monoclinic HfO₂, nearest-neighbor S(O)–W(Hf) pair, charge +1, spin 1/2, on the O site with 4 Hf at a mean 2.20 Å, about C1 symmetry, nucleus: O with 1 W at 1.86 Å and 2 Hf at 2.12 to 2.21 Å, 1.86 Å from the atom with the most spin
functional: PBEsol on HSE06 geometries
¹⁷O hyperfine coupling (Axx + Ayy + Azz)/3: 2.59 MHz
¹⁷O anisotropic hfi parameter (A∥ − a)/2: -6.72 MHz
¹⁷O nuclear quadrupole coupling e²Qq/h: 2.22 MHz
local spin population from Voronoi analysis: 0.046 electrons